First-principles data

## GeSi5N8 [I-4], +0.75% uniaxial strain along [110]
SevenNet-l3i5 (machine-learned potential) results
strain energy per atom: 0.668 meV/atom
σ_uniaxial (tensile > 0): 2.799 GPa